{"compound": "Ba8V7O22", "space_group": "C2/m", "system": "(20-1) surface, ending in 2 O (out of BaO2) over BaO, VO, Ba (out of BaO2) and O, from the bulk band edges", "method": "r²SCAN+U", "E_vac − E_VBM [eV]": 3.36}